DFT results

| formula | symmetry | system | functional | distance from the W atom to its nearest neighbour, Se (charge -3) [Å] | displacement of the W atom from the lattice site (charge -3) [Å] |
|---|---|---|---|---|---|
| monoclinic As2Se3 | P21/c | W on As's site, on the 4e site with 3 Se neighbours at a mean 2.43 Å | r²SCAN+rVV10 | 2.40 | 0.82 |